Simulation summary

- UPd5Al2 intermetallic (I4/mmm): r2SCAN meta-GGA DOS at the Fermi level 0.62 per eV per atom
- ZrFe3Co3Ga6 intermetallic (P-1): r2SCAN meta-GGA DOS at the Fermi level 0.54 per eV per atom
- YNi12 intermetallic (I4/mmm): r2SCAN meta-GGA DOS at the Fermi level 1.47 per eV per atom
- Sc4SiAsSe2 (P2/m): r2SCAN meta-GGA DOS at the Fermi level 0.25 per eV per atom
- LaPtGa3 intermetallic (I-4m2): r2SCAN meta-GGA DOS at the Fermi level 0.40 per eV per atom
- NiPdTe6 (nickel palladium telluride) (R-3): r2SCAN+rVV10 DOS at the Fermi level 0.40 per eV per atom
- SrLa3O4Se3 (Amm2): r2SCAN meta-GGA DOS at the Fermi level 0.15 per eV per atom
- BaPdZnGe2 (barium palladium zinc germanide) (I-4m2): r2SCAN meta-GGA DOS at the Fermi level 0.36 per eV per atom
- Ti5Ru4Pd (P4/mmm): r2SCAN meta-GGA DOS at the Fermi level 0.72 per eV per atom
- Y6C2Bi3 (I4/mmm): r2SCAN+rVV10 DOS at the Fermi level 0.32 per eV per atom
- LaCo2BP (I4mm): r2SCAN meta-GGA DOS at the Fermi level 0.70 per eV per atom
- Zr3NiSi3 (C2/m): r2SCAN meta-GGA DOS at the Fermi level 0.44 per eV per atom
- MoPdPt6 intermetallic (P4/mmm): r2SCAN meta-GGA DOS at the Fermi level 0.87 per eV per atom
- Co2SbAs (Pmmn): r2SCAN meta-GGA DOS at the Fermi level 0.50 per eV per atom
- Au8Zn2Ge (gold zinc germanide) (Cm): r2SCAN meta-GGA DOS at the Fermi level 0.25 per eV per atom
- Ba3Sc2ZrO9 (barium scandium zirconium oxide) (P-3m1): r2SCAN meta-GGA DOS at the Fermi level 0.48 per eV per atom
- MnAu8In2 intermetallic (C2/m): r2SCAN meta-GGA DOS at the Fermi level 0.29 per eV per atom
- K3Ba3IrO8 (R-3m): r2SCAN meta-GGA DOS at the Fermi level 0.64 per eV per atom
- LaMg11Ag intermetallic (C2/m): r2SCAN meta-GGA DOS at the Fermi level 0.38 per eV per atom
- Mg2PtZn3 intermetallic (R-3m): r2SCAN meta-GGA DOS at the Fermi level 0.27 per eV per atom
- Ba12SrAu7 intermetallic (R-3): r2SCAN meta-GGA DOS at the Fermi level 0.75 per eV per atom
- Ba3SrMg8 intermetallic (P3m1): r2SCAN meta-GGA DOS at the Fermi level 0.80 per eV per atom
- CaLa2Cu (Cmcm): r2SCAN meta-GGA DOS at the Fermi level 0.91 per eV per atom
- CsEuZnSe3 (cesium europium zinc selenide) (Cmcm): r2SCAN+rVV10 DOS at the Fermi level 0.43 per eV per atom